## rhombohedral CsBiTe<sub>2</sub> [No. 166]
GGA-PBEsol results
remark: without LO-TO splitting
highest-frequency Γ mode without LO–TO splitting: 127 1/cm

## cubic Mg<sub>6</sub>Al<sub>2</sub>N [No. 225]
GGA-PBEsol results
remark: without LO-TO splitting
highest-frequency Γ mode without LO–TO splitting: 459 1/cm

## cubic VRh [No. 221]
r²SCAN results
remark: without LO-TO splitting
highest-frequency Γ mode without LO–TO splitting: 183 1/cm

## InGa3N4 [R3m]
GGA-PBEsol results
remark: without LO-TO splitting
highest-frequency Γ mode without LO–TO splitting: 709 1/cm